Calculated properties

zinc-blende SZn, Al interstitial (Al_i) by DD-RSH-CAM (remark: this charge state isn't settled) -> minimum Al–S interatomic distance in charge state -1 2.24 Å
the reaction MoO2Br2* + Si* → MoO2Br* + SiBr* on Si-terminated Mo3Si(110) precovered with 11.8 O per nm², 1.35 nm² cell by rev-vdW-DF2 (remark: this method missed its lab check on clean surfaces' barriers; the surface itself rearranges; the layer rearranges into a higher form than its reference, and a lower one may exist; the layer has a lower arrangement that the search missed; the barrier may be too low, as DFT didn't follow the whole path; DFT didn't follow the whole path) -> ETS − EIS, with the reactants adsorbed separately as the initial state 1.86 eV
an O vacancy near the interface of SiO2 on Si0.75Ge0.25(110) strained to Si, 4.3 Å into the amorphous SiO2 from interface 1, at a site bonded to 2 Si by r²SCAN (remark: one site in one model; shallow levels aren't counted) -> sole stable charge state within the Si0.75Ge0.25 band gap 0.00 e
alpha-quartz SiO2 [P3221], Hf on Si's site next to Zr on Si's site, charge +1, spin 1/2, about C1 symmetry, nucleus: Hf with 4 O at 1.90 to 2.08 Å, part of the defect, 2.08 Å from the atom with the most spin by PBEsol on HSE06 geometries -> Voronoi spin population of the atom -0.004 electrons